{"formula": "Ag5Ta4O12", "sg": "F-43m", "xc": "r²SCAN", "density [g/cm³]": 8.47, "energy above competing phases [meV/atom]": 109, "cohesive energy [eV/atom]": 5.84, "states at Fermi level [per eV per atom]": 0.23}
{"formula": "GdLuGaAlO6", "sg": "P-1, #2", "xc": "HSE06", "static dielectric constant": 18}